Ca at the coincidence interface of Cu(111) with N-terminated TiN(111), one solute atom per 0.66 nm², matched at 4:3 surface cells, rotated by 30°, TiN strained by -2.4% and -2.4% / r²SCAN (remark: not checked against measurements; an idealized interface, with no sites tried inside the TiN; may depend strongly on the coverage; the two sides sheared, so it depends on the coverage) / free-surface segregation energy from a substitutional site in bulk Cu (negative if bound) (solute on the TiN fracture surface) -5.84 eV
Re at the Σ3 (112)[1-10] symmetric tilt grain boundary in fcc Cu, one solute atom per 0.63 nm² / r²SCAN (remark: not checked against measurements) / free-surface segregation energy from a substitutional site in bulk Cu (negative if bound) (solute at its most stable site on either fracture surface) -0.04 eV